Simulation summary

crystal	space group	theory	result
β-cadmium(II) hydroxide	-	r2SCAN+D4	exfoliation energy per unit area 33.2 meV/Å²; E_exf (no vdW term) 21.8 meV/Å²
orthorhombic Rb₃Au	Cmcm	r2SCAN+rVV10	exfoliation energy per unit area 21.0 meV/Å²; E_exf (no vdW term) 17.2 meV/Å²
monoclinic P₂₀S₃	Pc	r2SCAN+rVV10	exfoliation energy per unit area 20.6 meV/Å²
trigonal HfPo₂	P-3m1	r2SCAN+rVV10	exfoliation energy per unit area 20.9 meV/Å²
H2Si2O3	Ccc2	r2SCAN+D4	exfoliation energy per unit area 10.5 meV/Å²; E_exf (no vdW term) 2.6 meV/Å²
triclinic Nb₃Te₂Br₄	P-1	r2SCAN+D4	exfoliation energy per unit area 12.6 meV/Å²
Co16MoO4(TeO6)4(TeO3)3	P1	r2SCAN+U+rVV10	exfoliation energy per unit area 19.5 meV/Å²
rhombohedral LiB₂₆N₂₆	R-3	r2SCAN+D4	exfoliation energy per unit area 27.4 meV/Å²; E_exf (no vdW term) 11.9 meV/Å²
TeSe2	P-3m1	r2SCAN+D4	exfoliation energy per unit area 17.7 meV/Å²; E_exf (no vdW term) 6.1 meV/Å²
chalcostibite copper antimony disulfide	-	r2SCAN+D4	exfoliation energy per unit area 42.8 meV/Å²; E_exf (no vdW term) 26.2 meV/Å²
monoclinic Al₄Cr₅Se₁₂	P2/m	r2SCAN+rVV10	exfoliation energy per unit area 15.9 meV/Å²
In2Se3	Cm	r2SCAN+rVV10	exfoliation energy per unit area 35.8 meV/Å²; E_exf (no vdW term) 21.3 meV/Å²